DFT results

the third transition state in the aqueous cleavage of the Si-Si bond of Si(NH2)3-SiH3 (a cluster model of silicon-rich nitride) by HF (3 further explicit waters, etchant at 1 mol/L, associative path; at this point: 2 H transfers) was studied in ωB97M-V/SMD//B3LYP-D4, where its Si–Si(leaving group) Wiberg bond index equals 0.88, its q_IAO(central Si) equals 1.41 e and its leaving-silicon IAO charge equals 0.26 e.

the first intermediate in the aqueous cleavage of the Si-Si bond of SiF-Si across the dimer of a nine-atom cage cut from Si(100) and capped with H (a cluster model of silicon) by F⁻ (3 further explicit waters, etchant at 1 mol/L, associative path; at this point: adduct) was studied in ωB97M-V/SMD//B3LYP-D4, where its Si–Si(leaving group) Wiberg bond index equals 0.90, its q_IAO(central Si) equals 0.83 e and its leaving-silicon IAO charge equals -0.03 e.

Within ωB97M-V/SMD//B3LYP-D4, the intermediate in the aqueous oxidation of the Si-Si bond of SiH-Si across the dimer of a nine-atom cage cut from Si(100) and capped with H (a cluster model of silicon) by H2O2 (3 further explicit waters, etchant at 1 mol/L, multistep oxidation; at this point: with the bond whole) is found to have a Si–Si(leaving group) Wiberg bond index of 0.94, a q_IAO(central Si) of 0.03 e and a leaving-silicon IAO charge of 0.29 e.

the intermediate in the aqueous oxidation of the Si-Si bond of SiH2-SiH2 in the ring SiH2(SiH2)5 (a cluster model of amorphous silicon) by HO2⁻ (3 further explicit waters, etchant at 1 mol/L, multistep oxidation; at this point: adduct) was studied in ωB97M-V/SMD//B3LYP-D4, where its Si–Si(leaving group) Wiberg bond index equals 0.91, its q_IAO(central Si) equals 0.54 e, its leaving-silicon IAO charge equals 0.14 e and its WBI(Si–O, new bond) equals 0.39.

the first intermediate in the aqueous cleavage of the Si-Si bond of Si(OSiH3)3-SiH3 (a cluster model of silicon under its native oxide) by HF2⁻ (3 further explicit waters, etchant at 1 mol/L, associative path; at this point: adduct) was studied in ωB97M-V/SMD//B3LYP-D4, where its Si–Si(leaving group) Wiberg bond index equals 0.87, its q_IAO(central Si) equals 1.53 e, its leaving-silicon IAO charge equals 0.29 e and its WBI(Si–F, new bond) equals 0.41.

the second transition state in the aqueous cleavage of the Si-Si bond of Si(OH)3-SiH2CH3 (a cluster model of carbon-doped silicon) by OH⁻ (3 further explicit waters, etchant at 1 mol/L, associative path; at this point: Si-Si breaks and H transfer) was studied in ωB97M-V/SMD//B3LYP-D4, where its Si–Si(leaving group) Wiberg bond index equals 0.38, its q_IAO(central Si) equals 1.77 e and its leaving-silicon IAO charge equals 0.09 e.

Within ωB97M-V/SMD//B3LYP-D4, the first transition state in the aqueous oxidation of the Si-Si bond of SiH2(SiH3)-SiH3 (a cluster model of silicon) by ClO⁻ (3 further explicit waters, etchant at 1 mol/L, multistep oxidation; at this point: Si-O forms) is found to have a Si–Si(leaving group) Wiberg bond index of 1, a q_IAO(central Si) of 0.26 e, a leaving-silicon IAO charge of 0.39 e and a Wiberg bond index of the forming Si–O bond of 0.13.

Within ωB97M-V/SMD//B3LYP-D4, the first transition state in the aqueous oxidation of the Si-Si bond of Si(AsH2)(SiH3)(OH)-SiH3 (a cluster model of silicon with arsenic) by peracetic acid (3 further explicit waters, etchant at 1 mol/L, multistep oxidation; at this point: Si-O forms and H transfer) is found to have a Si–Si(leaving group) Wiberg bond index of 0.95, a q_IAO(central Si) of 0.71 e, a leaving-silicon IAO charge of 0.35 e and a Wiberg bond index of the forming Si–O bond of 0.22.

Within ωB97M-V/SMD//B3LYP-D4, the intermediate in the aqueous oxidation of the Si-Si bond of SiH2(SiH3)-SiH3 (a cluster model of silicon) by HO2⁻ (3 further explicit waters, etchant at 1 mol/L, multistep oxidation; at this point: with the bond whole) is found to have a Si–Si(leaving group) Wiberg bond index of 0.93, a q_IAO(central Si) of 0.14 e and a leaving-silicon IAO charge of 0.53 e.

Within ωB97M-V/SMD//B3LYP-D4, the intermediate in the aqueous oxidation of the Si-Si bond of SiH(SiH3)2-SiH3 (a cluster model of silicon) by H2O2 with F⁻ (3 further explicit waters, etchant at 1 mol/L, its parts already together, multistep oxidation; at this point: with the bond whole) is found to have a Si–Si(leaving group) Wiberg bond index of 0.91, a q_IAO(central Si) of -0.04 e and a leaving-silicon IAO charge of 0.55 e.

Within ωB97M-V/SMD//B3LYP-D4, the intermediate in the aqueous cleavage of the Si-Si bond of SiF2-Si on an edge of a ten-atom cage cut from silicon and capped with H, as on a (100) face (a cluster model of silicon) by HF (3 further explicit waters, etchant at 1 mol/L, associative path; at this point: adduct) is found to have a Si–Si(leaving group) Wiberg bond index of 0.90, a q_IAO(central Si) of 1.25 e and a leaving-silicon IAO charge of -0.04 e.

the first intermediate in the aqueous cleavage of the Si-Si bond of Si(SiH3)(OH)2-SiH3 (a cluster model of silicon) by HF2⁻ (3 further explicit waters, etchant at 1 mol/L, associative path; at this point: adduct) was studied in ωB97M-V/SMD//B3LYP-D4, where its Si–Si(leaving group) Wiberg bond index equals 0.91, its q_IAO(central Si) equals 1.12 e, its leaving-silicon IAO charge equals 0.29 e and its WBI(Si–F, new bond) equals 0.41.

Within ωB97M-V/SMD//B3LYP-D4, the first transition state in the aqueous cleavage of the Si-Si bond of Si(SiH3)F2-SiH3 (a cluster model of silicon) by H3PO4 (3 further explicit waters, etchant at 1 mol/L, associative path; at this point: Si-O forms) (remark: the vibrations don't confirm a saddle) is found to have a Si–Si(leaving group) Wiberg bond index of 0.93, a q_IAO(central Si) of 1.16 e, a leaving-silicon IAO charge of 0.35 e and a Wiberg bond index of the forming Si–O bond of 0.26.

Within ωB97M-V/SMD//B3LYP-D4, the first intermediate in the aqueous cleavage of the Si-Si bond of Si(SiH3)(OH)2-SiH3 (a cluster model of silicon) by water (helped by ethylenediamine) (3 further explicit waters, etchant at 1 mol/L, associative path; at this point: adduct) is found to have a Si–Si(leaving group) Wiberg bond index of 0.72, a q_IAO(central Si) of 1.24 e and a leaving-silicon IAO charge of 0.10 e.

the intermediate in the aqueous oxidation of the Si-Si bond of Si(OSiH3)3-SiH3 (a cluster model of silicon under its native oxide) by peracetic acid (3 further explicit waters, etchant at 1 mol/L, multistep oxidation; at this point: adduct) was studied in ωB97M-V/SMD//B3LYP-D4, where its Si–Si(leaving group) Wiberg bond index equals 0.84, its q_IAO(central Si) equals 1.50 e and its leaving-silicon IAO charge equals 0.30 e.

the second transition state in the aqueous cleavage of the Si-Si bond of SiH2(OH)-Si(SiH3)(GeH3)2 (a cluster model of SiGe) by HF2⁻ (3 further explicit waters, etchant at 1 mol/L, associative path; at this point: Si-Si breaks) was studied in ωB97M-V/SMD//B3LYP-D4, where its Si–Si(leaving group) Wiberg bond index equals 0.56, its q_IAO(central Si) equals 1.20 e and its leaving-silicon IAO charge equals -0.27 e.

the transition state in the aqueous oxidation of the Si-Si bond of SiH2-Si on an edge of a ten-atom cage cut from silicon and capped with H, as on a (100) face (a cluster model of silicon) by peracetic acid (3 further explicit waters, etchant at 1 mol/L, one-step oxidation; at this point: 2 Si-O bonds form, Si-Si breaks, O-O breaks and H transfer) was studied in ωB97M-V/SMD//B3LYP-D4, where its Si–Si(leaving group) Wiberg bond index equals 0.73, its q_IAO(central Si) equals 0.57 e, its leaving-silicon IAO charge equals 0.01 e and its Wiberg bond index of the forming Si–O bond equals 0.44.

Within ωB97M-V/SMD//B3LYP-D4, the first transition state in the aqueous cleavage of the Si-Si bond of Si(OH)3-SiH3 (a cluster model of silicon) by H3PO4 (3 further explicit waters, etchant at 1 mol/L, associative path; at this point: Si-O forms) (remark: the vibrations don't confirm a saddle) is found to have a Si–Si(leaving group) Wiberg bond index of 0.89, a q_IAO(central Si) of 1.52 e, a leaving-silicon IAO charge of 0.30 e and a Wiberg bond index of the forming Si–O bond of 0.31.

the second transition state in the aqueous cleavage of the Si-Si bond of Si(SiH3)(OH)2-SiH3 (a cluster model of silicon) by water (helped by F⁻) (3 further explicit waters, etchant at 1 mol/L, associative path; at this point: Si-Si breaks) was studied in ωB97M-V/SMD//B3LYP-D4, where its Si–Si(leaving group) Wiberg bond index equals 0.36, its q_IAO(central Si) equals 1.38 e and its leaving-silicon IAO charge equals -0.15 e.

the intermediate in the aqueous oxidation of the Si-Si bond of Si(SiH3)(NH2)(OH)-SiH3 (a cluster model of silicon with nitrogen) by peracetic acid (3 further explicit waters, etchant at 1 mol/L, multistep oxidation; at this point: adduct) was studied in ωB97M-V/SMD//B3LYP-D4, where its Si–Si(leaving group) Wiberg bond index equals 0.91, its q_IAO(central Si) equals 1.02 e and its leaving-silicon IAO charge equals 0.31 e.

the first transition state in the aqueous oxidation of the Si-Si bond of SiH(OSiH3)2-SiH3 (a cluster model of silicon's native oxide) by H2O2 (3 further explicit waters, etchant at 1 mol/L, multistep oxidation; at this point: Si-O forms and H transfer) was studied in ωB97M-V/SMD//B3LYP-D4, where its Si–Si(leaving group) Wiberg bond index equals 0.91, its q_IAO(central Si) equals 1.18 e, its leaving-silicon IAO charge equals 0.32 e and its Wiberg bond index of the forming Si–O bond equals 0.37.

the second transition state in the aqueous cleavage of the Si-Si bond of Si(OH)3-SiH3 (a cluster model of silicon) by acid hydrolysis with H3O⁺ (3 further explicit waters, etchant at 1 mol/L, associative path; at this point: Si-Si breaks and 3 H transfers) was studied in ωB97M-V/SMD//B3LYP-D4, where its Si–Si(leaving group) Wiberg bond index equals 0.23, its q_IAO(central Si) equals 1.88 e and its leaving-silicon IAO charge equals -0.26 e.

Within ωB97M-V/SMD//B3LYP-D4, the intermediate in the aqueous cleavage of the Si-Si bond of SiH2(OH)-SiH2CH3 (a cluster model of carbon-doped silicon) by OH⁻ (3 further explicit waters, etchant at 1 mol/L, associative path; at this point: adduct) is found to have a Si–Si(leaving group) Wiberg bond index of 0.92, a q_IAO(central Si) of 0.87 e and a leaving-silicon IAO charge of 0.51 e.

Within ωB97M-V/SMD//B3LYP-D4, the second intermediate in the aqueous cleavage of the Si-Si bond of SiH(SiH3)2-SiH3 (a cluster model of silicon) by water (helped by F⁻) (3 further explicit waters, etchant at 1 mol/L, associative path; at this point: with the bond broken and a new group on the center) is found to have a Si–Si(leaving group) Wiberg bond index of 0.03, a q_IAO(central Si) of 0.65 e, a leaving-silicon IAO charge of -0.21 e and a WBI(Si–O, new bond) of 0.74.